Simulation summary

Compound & Space group & Case & Theory & Remark & ΔE$_f$ [eV] \\
\hline
Ga4Al2BP7 & R3m & neutral Ga vacancy (site 3 of 4), 56-atom cell, from the pure elements & HSE06 hybrid DFT & doubtful & 4.94 \\
ordered Hf$_{0.5}$Zr$_{0.5}$PdCuAl & P$\bar{4}$m2 & Al$_\text{Cu}^{0}$ defect, supercell size: 32 atoms, reference: pure elements & GGA-PBEsol & - & -0.04 \\
Cs$_2$NaAsBr$_6$ & Fm$\bar{3}$m & V$_\text{Br}^{0}$ defect, supercell size: 30 atoms, reference: pure elements & r2SCAN+rVV10 & doubtful: it includes the strain energy of another functional's geometry & 2.52 \\
La$_3$TiPd$_{12}$ & P4/mmm & V$_\text{Pd}^{0}$ defect (site 1 of 5), supercell size: 32 atoms, reference: pure elements & PET-MAD-S 1.6 (machine-learned potential) & - & 1.40 \\
calcium carbonate-IIIb & - & V$_\text{C}^{0}$ defect (site 2 of 2), supercell size: 40 atoms, reference: pure elements & MACE-MPA-0 (machine-learned potential) & - & 6.59 \\
Pd$_{15}$AuIn$_4$ & P4/mmm & Au$_\text{In}^{0}$ defect (site 2 of 2), supercell size: 40 atoms, reference: pure elements & GGA-PBEsol & - & 1.65 \\
Co$_8$Cu & I4/mmm & V$_\text{Co}^{0}$ defect (next to 10 Co and 2 Cu), Cu-rich limit, 27-atom supercell & GGA-PBEsol & - & 1.96 \\
MnFe$_2$Pd$_4$Ni$_5$ & P4mm & V$_\text{Ni}^{0}$ defect (next to 4 Fe and 8 Pd), supercell size: 48 atoms, reference: pure elements & SevenNet-0 (machine-learned potential) & - & 0.72 \\
NbFe$_2$Pd$_9$ & P4/mmm & B$_\text{i}^{0}$ defect, supercell size: 48 atoms, reference: pure elements & SOGGA & not the ground state; doubtful: it includes the strain energy of another functional's geometry & -0.09 \\
chromium gallium carbide & R$\bar{3}$m & V$_\text{Cr}^{0}$ defect, supercell size: 28 atoms, reference: pure elements & r2SCAN meta-GGA & doubtful: it includes the strain energy of another functional's geometry & 0.64 \\
MgLa2Cu3Zn4 & P-4m2 & neutral Cu-on-Zn antisite (site 3 of 3), 30-atom cell, from the pure elements & DFT-LDA & doubtful: it includes the strain energy of another functional's geometry & 0.33 \\
Y$_2$Co$_2$Ga & P4/mbm & V$_\text{Ga}^{0}$ defect, supercell size: 30 atoms, reference: pure elements & HSE06 hybrid DFT & doubtful: it includes the strain energy of another functional's geometry & 2.15 \\
Ba$_2$Cd$_2$Sb$_3$ & C2/m & V$_\text{Ba}^{0}$ defect (6-fold site), supercell size: 28 atoms, reference: pure elements & r2SCAN meta-GGA & - & 4.11 \\
Sc$_3$PtC & Imma & V$_\text{Pt}^{0}$ defect, supercell size: 30 atoms, reference: pure elements & r2SCAN+SOC & doubtful: it includes the strain energy of another functional's geometry & 3.18 \\
Ba$_8$Bi$_5$Se & I$\bar{4}$ & V$_\text{Bi}^{0}$ defect (site 2 of 2), supercell size: 28 atoms, reference: pure elements & DFT-LDA & doubtful: it includes the strain energy of another functional's geometry & 1.50 \\
ordered In$_{0.25}$Ga$_{0.75}$As & Pmm2 & As$_\text{In}^{0}$ defect, supercell size: 32 atoms, reference: pure elements & GGA-PBEsol & - & 1.61 \\
LiF$_2$H & P6$_3$/mmc & V$_\text{F}^{0}$ defect, supercell size: 32 atoms, reference: pure elements & WC & doubtful: it includes the strain energy of another functional's geometry & 6.45 \\
Re$_3$P$_4$ & P$\bar{1}$ & V$_\text{P}^{0}$ defect (next to 5 Re), Re-rich limit, 35-atom supercell & GGA-PBEsol & - & 2.47 \\
D022 niobium trialuminide & - & V$_\text{Nb}^{0}$ defect, Nb-rich limit, 36-atom supercell & r2SCAN meta-GGA & - & 2.99 \\
ScPd14Zn & P4/mmm & neutral Pd vacancy (site 3 of 5), 32-atom cell, from the pure elements & PET-OMat-S (machine-learned potential) & - & 1.34 \\
Mo$_8$P$_5$ & Pm & V$_\text{Mo}^{0}$ defect (site 5 of 8), Mo-rich limit, 26-atom supercell & GGA-PBEsol & - & 1.48 \\
Ca2Pt3NiGe4 & P-4m2 & neutral Pt vacancy (4-fold site), 30-atom cell, from the pure elements & HSE06 hybrid DFT & doubtful: it includes the strain energy of another functional's geometry & 1.75 \\
TiCu$_3$S$_4$ & I$\bar{4}$2m & S$_\text{Ti}^{0}$ defect, supercell size: 32 atoms, reference: pure elements & GGA-PBEsol & - & 4.49 \\
Ca$_4$Al$_3$Si & Pmm2 & V$_\text{Ca}^{0}$ defect (next to 5 Al and 2 Si), supercell size: 32 atoms, reference: pure elements & r2SCAN meta-GGA & - & 2.56 \\
Ru2NiCu & P2/m & neutral Cu vacancy, 32-atom cell, from the pure elements & r2SCAN+rVV10 & - & 1.74 \\
RhBi4 & C2/m & neutral Rh vacancy, 30-atom cell, Rh-rich & PET-OMAD-S (machine-learned potential) & - & 1.08 \\
In$_2$Ga$_3$Al$_2$Sb$_7$ & Imm2 & V$_\text{Ga}^{0}$ defect (site 3 of 3), supercell size: 28 atoms, reference: pure elements & r2SCAN meta-GGA & - & 2.69 \\
Mg5RhAg & P4/mmm & neutral Ag interstitial, 28-atom cell, from the pure elements & MACE-MPA-0 (machine-learned potential) & - & -0.80 \\
GaAl6P4As3 & Imm2 & neutral Ga-on-P antisite (site 2 of 2), 28-atom cell, from the pure elements & GGA-PBEsol & doubtful & 3.39 \\
Pt$_2$Cu$_5$Zn & Pbam & Zn$_\text{Pt}^{0}$ defect, supercell size: 32 atoms, reference: pure elements & MACE-MPA-0 (machine-learned potential) & - & 0.65 \\
InGa$_6$P$_3$As$_4$ & P1 & V$_\text{Ga}^{0}$ defect (site 6 of 6), supercell size: 28 atoms, reference: pure elements & HSE06 hybrid DFT & doubtful: it includes the strain energy of another functional's geometry & 4.68 \\
ordered Si$_{2.5}$Sn$_{1.5}$C & Cm & V$_\text{Si}^{0}$ defect (next to 3 C), supercell size: 30 atoms, reference: pure elements & MS-B86bl & doubtful: it includes the strain energy of another functional's geometry & 3.70 \\